Q: What does r2SCAN meta-GGA give for tetragonal Ti$_{2}$PtIn (space group P4/mmm)?
A: The rigidity modulus is 56.4 GPa, the modulus of elasticity is 150 GPa, the transverse contraction ratio is 0.33, the D$_{calc}$ is 9.84 g/cm^3, the bulk modulus B is 148 GPa and the universal anisotropy index (5G_V/G$_{R}$ + K$_{V}$/K$_{R}$ − 6) is 1.9.

Task: estimate the r2SCAN meta-GGA result for Ti3PtC (space group Imma).
Answer: rigidity modulus 101 GPa, modulus of elasticity 258 GPa, transverse contraction ratio 0.28, D$_{calc}$ 8.21 g/cm^3, bulk modulus B 193 GPa and universal anisotropy index (5G_V/G$_{R}$ + K$_{V}$/K$_{R}$ − 6) 0.16